PtCu3Au2 (Cmmm)
functional: DFT (r2SCAN)
plasma energy ħω_p: 6.55 eV
square root of the mean-square Fermi velocity: 9.05 ×10⁵ m/s
ρλ: 10.9 ×10⁻¹⁶ Ω m²
lowest plasma frequency ωp: 6.24 eV
largest intraband plasma frequency: 6.88 eV
ρλ along the most favorable axis: 10.7 ×10⁻¹⁶ Ω m²

tetragonal Ca2YGaO (P4/mmm)
functional: DFT (r2SCAN)
plasma energy ħω_p: 0.80 eV
square root of the mean-square Fermi velocity: 2.48 ×10⁵ m/s
ρλ: 224 ×10⁻¹⁶ Ω m²
lowest plasma frequency ωp: 0.46 eV
largest intraband plasma frequency: 0.93 eV
ρλ along the most favorable axis: 171 ×10⁻¹⁶ Ω m²

tetragonal Mg4InSn5 (P4/mmm)
functional: DFT (r2SCAN)
plasma energy ħω_p: 7.77 eV
square root of the mean-square Fermi velocity: 11.5 ×10⁵ m/s
ρλ: 9.98 ×10⁻¹⁶ Ω m²
lowest plasma frequency ωp: 5.56 eV
largest intraband plasma frequency: 8.67 eV
ρλ along the most favorable axis: 8.48 ×10⁻¹⁶ Ω m²

tetragonal VRuRh6 (P4/mmm)
functional: DFT (r2SCAN)
plasma energy ħω_p: 5.73 eV
square root of the mean-square Fermi velocity: 4.41 ×10⁵ m/s
ρλ: 7.27 ×10⁻¹⁶ Ω m²
lowest plasma frequency ωp: 5.44 eV
largest intraband plasma frequency: 5.87 eV
ρλ along the most favorable axis: 7.07 ×10⁻¹⁶ Ω m²

tetragonal NiPd2Pt2 (I4/mmm)
functional: DFT (r2SCAN)
plasma energy ħω_p: 6.62 eV
square root of the mean-square Fermi velocity: 5.52 ×10⁵ m/s
ρλ: 7.04 ×10⁻¹⁶ Ω m²
lowest plasma frequency ωp: 5.64 eV
largest intraband plasma frequency: 7.06 eV
ρλ along the most favorable axis: 6.03 ×10⁻¹⁶ Ω m²

triclinic BaAg2VSe3S (P1)
functional: r2SCAN+rVV10
plasma energy ħω_p: 0.79 eV
square root of the mean-square Fermi velocity: 2.55 ×10⁵ m/s
ρλ: 225 ×10⁻¹⁶ Ω m²
lowest plasma frequency ωp: 0.67 eV
largest intraband plasma frequency: 0.88 eV
ρλ along the most favorable axis: 188 ×10⁻¹⁶ Ω m²

Sr2Mg4Zn3Ga (P-4m2)
functional: DFT (r2SCAN)
plasma energy ħω_p: 4.86 eV
square root of the mean-square Fermi velocity: 5.99 ×10⁵ m/s
ρλ: 13.7 ×10⁻¹⁶ Ω m²
lowest plasma frequency ωp: 3.30 eV
largest intraband plasma frequency: 5.48 eV
ρλ along the most favorable axis: 11.0 ×10⁻¹⁶ Ω m²

tetragonal HfTiCuAu (P4mm)
functional: DFT (r2SCAN)
plasma energy ħω_p: 4.20 eV
square root of the mean-square Fermi velocity: 4.50 ×10⁵ m/s
ρλ: 13.3 ×10⁻¹⁶ Ω m²
lowest plasma frequency ωp: 3.48 eV
largest intraband plasma frequency: 4.52 eV
ρλ along the most favorable axis: 11.4 ×10⁻¹⁶ Ω m²

orthorhombic Ti2NiPt (Pmmn)
functional: DFT (r2SCAN)
plasma energy ħω_p: 2.79 eV
square root of the mean-square Fermi velocity: 3.31 ×10⁵ m/s
ρλ: 23.3 ×10⁻¹⁶ Ω m²
lowest plasma frequency ωp: 1.91 eV
largest intraband plasma frequency: 3.50 eV
ρλ along the most favorable axis: 16.4 ×10⁻¹⁶ Ω m²

YCu (Pm-3m)
functional: DFT (r2SCAN)
plasma energy ħω_p: 5.36 eV
square root of the mean-square Fermi velocity: 6.55 ×10⁵ m/s
ρλ: 11.3 ×10⁻¹⁶ Ω m²

orthorhombic MgNiPt2 (Cmmm)
functional: DFT (r2SCAN)
plasma energy ħω_p: 5.93 eV
square root of the mean-square Fermi velocity: 5.70 ×10⁵ m/s
ρλ: 8.90 ×10⁻¹⁶ Ω m²
lowest plasma frequency ωp: 5.51 eV
largest intraband plasma frequency: 6.45 eV
ρλ along the most favorable axis: 7.33 ×10⁻¹⁶ Ω m²

tetragonal Ta4CuGe (P4/mcc)
functional: DFT (r2SCAN)
plasma energy ħω_p: 3.19 eV
square root of the mean-square Fermi velocity: 2.80 ×10⁵ m/s
ρλ: 14.5 ×10⁻¹⁶ Ω m²
lowest plasma frequency ωp: 2.55 eV
largest intraband plasma frequency: 4.20 eV
ρλ along the most favorable axis: 9.02 ×10⁻¹⁶ Ω m²

monoclinic Ba4Sr3Ca2 (C2/m)
functional: DFT (r2SCAN)
plasma energy ħω_p: 1.51 eV
square root of the mean-square Fermi velocity: 2.89 ×10⁵ m/s
ρλ: 71.3 ×10⁻¹⁶ Ω m²
lowest plasma frequency ωp: 1.40 eV
largest intraband plasma frequency: 1.65 eV
ρλ along the most favorable axis: 63.6 ×10⁻¹⁶ Ω m²

hexagonal La5Pt3 (P63/mcm)
functional: DFT (r2SCAN)
plasma energy ħω_p: 2.44 eV
square root of the mean-square Fermi velocity: 2.65 ×10⁵ m/s
ρλ: 24.0 ×10⁻¹⁶ Ω m²
lowest plasma frequency ωp: 2.35 eV
largest intraband plasma frequency: 2.61 eV
ρλ along the most favorable axis: 18.8 ×10⁻¹⁶ Ω m²

tetragonal Ti2VZn (P4/mmm)
functional: DFT (r2SCAN)
plasma energy ħω_p: 1.88 eV
square root of the mean-square Fermi velocity: 2.00 ×10⁵ m/s
ρλ: 30.6 ×10⁻¹⁶ Ω m²
lowest plasma frequency ωp: 1.53 eV
largest intraband plasma frequency: 2.03 eV
ρλ along the most favorable axis: 27.1 ×10⁻¹⁶ Ω m²

tetragonal Y2Ni2B2CN (P4mm)
functional: DFT (r2SCAN)
plasma energy ħω_p: 4.01 eV
square root of the mean-square Fermi velocity: 4.26 ×10⁵ m/s
ρλ: 14.2 ×10⁻¹⁶ Ω m²
lowest plasma frequency ωp: 3.85 eV
largest intraband plasma frequency: 4.30 eV
ρλ along the most favorable axis: 12.0 ×10⁻¹⁶ Ω m²